Calculated properties

Task: estimate the DFT-LDA result for Bi2Te (space group No. 164) (remark: doubtful).
Answer: density of states within about 0.4 eV of the Fermi energy 0.520 states/eV per atom

Task: estimate the r²SCAN result for Nb5O12 (space group No. 5) (remark: doubtful: it includes the strain energy of another functional's geometry).
Answer: formation enthalpy -2.72 eV atom⁻¹

Q: What does SevenNet-l3i5 (machine-learned potential) give for HfGe3O8 (space group No. 71)?
A: The formation enthalpy is -2.03 eV atom⁻¹.

Q: What does r²SCAN give for Ag5CuSn2 (space group No. 6) ([001]–[010] shear strain: +3.38%)?
A: The density of states within about 0.2 eV of the Fermi energy is 0.247 states/eV per atom.

Task: estimate the PBE+D3(BJ) result for AlB5N3P3 (space group No. 38).
Answer: largest P–ligand distance in the first coordination shell 1.899 Å

Q: What does GGA-PBEsol give for ordered In1.5Ga0.5O3 (space group No. 146) (+1.2% (11-20) biaxial strain) (remark: doubtful)?
A: The directionally averaged hole effective mass (harmonic mean) is 3.010 m_0.

Task: estimate the r²SCAN+D3(BJ) result for β-quartz SiO2 (remark: doubtful).
Answer: directionally averaged hole effective mass (harmonic mean) 2.740 m_0

Q: What does GGA-PBE give for HfSnO4 (space group I41/a) (remark: doubtful: it includes the strain energy of another functional's geometry)?
A: The energy difference ΔE with respect to the P-4m2 phase is -17.78 meV atom⁻¹.

Task: estimate the GGA-PBEsol result for Mg3Ag2Se4 (space group No. 215) (remark: without LO-TO splitting).
Answer: ω_max(Γ) 280 cm-1

Task: estimate the rVV10 result for PtMnO4 (space group No. 65) (remark: doubtful: it includes the strain energy of another functional's geometry).
Answer: formation enthalpy -1.25 eV atom⁻¹

Task: estimate the PET-OMat-S (machine-learned potential) result for a sheet of SnSe.
Answer: lowest optical phonon frequency at Γ (imaginary shown as negative) 45.20 cm-1

Q: What does MACE-MPA-0 (machine-learned potential) give for ordered Si0.5Ge0.5O2 (space group No. 119)?
A: The elastic stiffness constant C44 is 109.2 GPa, the Poisson's ratio from the Hill-averaged bulk and shear moduli is 0.253, the polycrystalline longitudinal sound velocity is 8.307 km s⁻¹, the speed of sound (shear waves, polycrystal) is 4.779 km s⁻¹ and the Debye temperature (elastic) is 737.9 K.

Q: What does DFT-LDA give for an atomically thin sheet of TiSe2?
A: The conduction band minimum below the vacuum level is 5.76 eV.

Q: What does rev-vdW-DF2 give for WSTe (space group Pm) (-1% biaxial strain in the (001) plane)?
A: The unit-cell parameter a is 5.708 Å, the b is 3.313 Å, the c is 13.69 Å, the ρ is 8.809 g/cc, the average nearest-neighbor distance is 2.518 Å and the minimum first-shell distance around Te is 2.707 Å.

Task: estimate the RPBE result for Ge5C3 (space group No. 6).
Answer: density of states within about 0.2 eV of the Fermi energy 0.100 states/eV per atom

Task: estimate the MACE-MPA-0 (machine-learned potential) result for CSi3O8 (space group No. 12).
Answer: V/N 8.1 Å³/atom